DFT results

Formula & Space group & System & Method & Remark & Calculated band gap [eV] & lab value \\
\hline
Sc2Si2O7 & P21/m & - & r2SCAN meta-GGA & - & 5.12 & - \\
Ga4Al4P7As & P3m1 & - & DFT (PBEsol) & - & 1.06 & - \\
Pt3TiSi3Ge & Pm, monoclinic & - & TPSS & - & 0.00 & - \\
KH2PO3S & Cm, monoclinic & +1% equibiaxial strain in (010) & GW (G₀W₀@PBE) & - & 7.31 & - \\
SnTiS4 & Imma, orthorhombic & uniaxial strain ε = -1% along [100] & DFT-LDA & - & 0.00 & - \\
GaLaBaO4 & I4mm, tetragonal & uniaxial strain ε = +1.5% along [001] & HSE06@PBE & - & 4.58 & - \\
NbPbAsO6 & P312, trigonal & - & GW (G₀W₀@PBE) & - & 2.78 & - \\
γ-Ge3N4 & - & uniaxial strain ε = -1% along [110] & revTPSS & - & 1.89 & - \\
SrScB4C4 & P4/m & -1% uniaxial strain along [110] & r2SCAN meta-GGA & - & 0.00 & - \\
AlGaAsSb & Pmm2, orthorhombic & - & HSE06@PBE & doubtful: the step to a band edge, which was taken from another method's bands, may not hold here & 0.70 & - \\
Zn2CdS2Se & P3m1, trigonal & keeping the MgZn2S2Se lattice & mBJ & - & 2.96 & - \\
CdSiAsF & P3m1 & - & MS2 & - & 0.00 & - \\
ZrTe2 & P-3m1, trigonal & ε_biax = +1.5% in the (0001) plane, all other strains zero & PBE+D3(BJ) & - & 0.00 & - \\
α-MoTe2 & - & +1% equibiaxial strain in (0001) & GW (G₀W₀@LDA) & - & 0.93 & unstrained MoTe2 (2H, P63/mmc): band gap 1.0 eV (bulk, indirect) \\
NbTaLi2O6 & R-3, rhombohedral & - & r2SCAN meta-GGA & - & 3.30 & - \\
GeSe & - & isolated sheet & HSE06@PBE & - & 1.25 & - \\